crystal & symmetry & case & method & remark & result \\
\hline
ScIn2N3 & P3m1 & (11-20) surface, 7.0 Å film & AM05 & - & ionization potential 4.4 eV \\
MgRhPdZn & F-43m & - & vdW-DF-C09 & - & density of states within about 0.2 eV of the Fermi level 0.293 states/eV per atom; mean Fermi velocity 6.807 10⁵ m/s \\
LiBa2ReN4 & P2_1/m, #11 & Tc on the Re site (Tc_{Re}), site fraction 1/4 & HSE & - & calculated widest gap near the Fermi level 2.786 eV; calculated gap between filled and empty levels 2.786 eV \\
Ca3Ag2 & P4/mbm, #127 & - & GGA-PBEsol & - & volume 28 Å³ per atom \\
Nb2VAu2 & I4/mmm & Mo substituting for V, 1 in 5 & r²SCAN & - & lattice constant a 3.317 Å; lattice constant c 15.33 Å; mean distance from the doped site to its 14 nearest neighbours 2.969 Å; change in volume per atom 0.431 % \\
BaSrMgIn & F-43m, #216 & - & r²SCAN & - & density of states within about 0.4 eV of the Fermi level 0.746 states/eV per atom \\
LuO2 & C2/m & - & MACE-MPA-0+D3(BJ) (machine-learned potential) & - & bulk modulus 177 GPa \\
VMo3Ga2C2 & P3m1 & - & r²SCAN & - & volume 13 Å³ per atom \\
Sr4Bi2Sb & I-42d, #122 & neutral vacancy on the Bi sublattice (V_{Bi}), 28-atom simulation cell, with respect to the elemental phases & GGA-PBEsol & - & defect formation energy 0.7 eV \\
Ti4AuN3 & P6_3/mmc, #194 & - & PET-OMat-S (machine-learned potential) & - & elastic constant C44 89.45 GPa; Poisson's ratio (Hill average) 0.285 \\
AuAg3In8 & Pm-3m, #221 & (111) face, slab thickness = 11.4 Å & GGA-PBEsol & doubtful & density of states within about 0.2 eV of the Fermi level 0.297 states/eV per atom \\
Ba2RhNi2 & R-3m & (10-10) surface, 3.7 Å film & HSE & doubtful: a label or description may not fit the structure that was computed & work function 2.2 eV \\
HfTi2N3 & C2/m, #12 & - & r²SCAN & - & mean distance from Hf to its 6 nearest neighbours 2.187 Å \\
BiSF & Pnma, #62 & two-dimensional (2D) nanosheet, 3L & MACE-MPA-0+D3(BJ) (machine-learned potential) & - & cleavage energy 0.9 J/m² \\
VRu2Zn & Fm-3m, #225 & neutral Zn antisite on the vanadium site (Zn_{V}), 32-atom simulation cell, with respect to the elemental phases & HSE & doubtful: it includes the strain energy of another functional's geometry & defect formation energy 1.9 eV \\
V4AgTe8 & F-43m & (001) surface, 5.4 Å film & PBEsol+DMFT & - & largest lasting moment of a d shell in the paramagnet 1.643 μB; largest instantaneous moment of a d shell 2.375 μB; mass enhancement of the quasiparticles 2.964 \\
3R-LaCuO2 & - & Pd on the Cu site (Pd_{Cu}), site fraction 1/8 & optPBE-vdW & - & substitution energy 1.5 eV \\
PtAgBi6 & R-3, #148 & neutral vacancy on the Ag sublattice (V_{Ag}), 32-atom simulation cell, with respect to the elemental phases & HSE & doubtful: it includes the strain energy of another functional's geometry & defect formation energy 0.6 eV \\
Fe3Co4NiB4 & Amm2, #38 & Al on the Co site (Al_{Co}) (next to 4 B, 2 Co and 9 Fe), site fraction 1/12 & r²SCAN & - & lattice constant a 7.080 Å; lattice constant b 4.174 Å; lattice constant c 7.194 Å; mean distance from the doped site to its 15 nearest neighbours 2.510 Å; change in volume per atom 0.546 % \\
NbMo3 & Fm-3m & - & GGA-PBEsol & - & energy of formation -0.1 eV per atom \\
InGa3As2Sb2 & Pmm2, #25 & neutral In interstitial (In_{i}), 32-atom simulation cell, with respect to the elemental phases & GGA-PBEsol & - & defect formation energy 2.1 eV \\
LaIrAl2 & R3m & (11-20) surface, 10.9 Å film & vdW-DF & - & density of states within about 0.2 eV of the Fermi level 0.564 states/eV per atom \\
Y6C2N & C2/m, #12 & neutral vacancy on the Y sublattice (V_{Y}) (next to 3 C), 36-atom simulation cell & LDA & doubtful: the average over energy may be far from the value at the Fermi level itself, and can even change the other way & density of states within about 0.4 eV of the Fermi level 0.820 states/eV per atom \\
Pb2SnS3 & Pmmn, #59 & (001) face, slab thickness = 11.8 Å & PET-MAD-S 1.6 (machine-learned potential) & - & surface energy 0.1 J/m² \\
HfCo4Ag & F-43m, #216 & Rh on the Co site (Rh_{Co}), site fraction 1/16 & r²SCAN & - & substitution energy -0.5 eV \\
Cs2GeBr4ClI & I4mm, #107 & - & r²SCAN & - & hole mass (harmonic mean over directions) 0.968 m_e; shear modulus (Hill average) 6.17 GPa; Young's modulus (Hill average) 15.59 GPa; elastic constant C11 19.60 GPa; elastic constant C12 4.95 GPa; elastic constant C13 8.61 GPa \\
HfTaS2Se2 & Cm, #8 & two-dimensional (2D) nanosheet, 2L & r²SCAN+D3(BJ) & - & work function 5.3 eV \\
Ti2Co2NiSi4 & P-3m1, #164 & (11-20) face, slab thickness = 7.6 Å & LDA & - & density of states within about 0.2 eV of the Fermi level 0.660 states/eV per atom \\
Sn5Te6 & C2/m, #12 & Se on the Te site (Se_{Te}) (site 1 of 2), site fraction 1/18 & r²SCAN & - & lattice constant a 7.605 Å; lattice constant b 13.22 Å; lattice constant c 7.658 Å; mean distance from the doped site to its 5 nearest neighbours 3.006 Å; change in volume per atom -0.676 % \\
La2Ag2SiSn & P3m1, #156 & (11-20) face, slab thickness = 4.6 Å & GGA-PBEsol & - & surface energy 1.1 J/m² \\
AgGa6Sn & P4/mmm, #123 & Au on the Ag site (Au_{Ag}), site fraction 1/4 & r²SCAN & - & density of states within about 0.4 eV of the Fermi level 0.347 states/eV per atom \\
Ag4ZnCdAl2Te8 & C2, #5 & - & r²SCAN & - & volume 31 Å³ per atom \\